DFT results

1. Pd3Se in Cmcm, No. 63: PBEsol volume 15.9 Å³ per atom
2. TaAu4Ag in P4/mmm, No. 123: PET-MAD-S 1.6 (machine-learned potential) modulus of rigidity (Hill average) 34.72 GPa, aggregate Young's modulus Y (VRH) 95.45 GPa, stiffness matrix element C11 183.5 GPa, stiffness matrix element C12 104.2 GPa, stiffness matrix element C13 103.1 GPa, stiffness matrix element C33 157.0 GPa
3. Zr2Ir4SnSi in Amm2, No. 38, 1/1 superlattice: MS2 near-Fermi-level density of states (DOS, window half-width ≈ 0.4 eV) 0.561 states/eV per atom
4. CdTiAlGa in Pmmm, No. 47, 1/1 superlattice: PBEsol isotropic aggregate VS 3.128 km/s, θD^el 407.0 K